Formula & Symmetry & Case & Method & Result \\
\hline
Nb2CrRuN2 & P4mm & (110) surface, 6.4 Å film & GGA-PBEsol & density of states within about 0.2 eV of the Fermi level 0.797 states/eV per atom \\
WPd$_{4}$ & I4/m & (001) surface, 3.8-Å-thick slab & HSE & density of states within about 0.2 eV of the Fermi level 0.694 states/eV per atom \\
Ba3In2Ge2 & Immm & - & MS-B86bl & density of states within about 0.2 eV of the Fermi level 0.392 states/eV per atom \\
Cu$_{5}$In & Cmmm & - & HSE & density of states within about 0.2 eV of the Fermi level 0.245 states/eV per atom \\
Nb$_{2}$CuSi$_{2}$ & Immm & (100) surface, 12.8-Å-thick slab & BEEF-vdW & density of states within about 0.2 eV of the Fermi level 0.504 states/eV per atom \\
Ti$_{3}$Ir$_{2}$NiIn$_{2}$Al & Amm2 & (010) surface, 19.0-Å-thick slab & r²SCAN & density of states within about 0.2 eV of the Fermi level 0.555 states/eV per atom \\
corundum-type V$_{2}$O$_{3}$ & R-3c & (10-11) surface, 4.0-Å-thick slab & GGA-PBEsol & density of states within about 0.2 eV of the Fermi level 0.580 states/eV per atom; spin polarisation near the Fermi level -2.20 %; largest spin moment on one atom 0.074 μB \\
Zr$_{2}$AlN & R-3m & (11-20) surface, 8.0-Å-thick slab & optB88-vdW & density of states within about 0.2 eV of the Fermi level 0.559 states/eV per atom \\